Simulation summary

When ordered Sc₀.₂₅In₀.₂₅Al₀.₅N (space group P2/m) (+2% isotropic strain within the (001) plane) is calculated with DFT (PBEsol), the volume is 10.4 Å³/atom.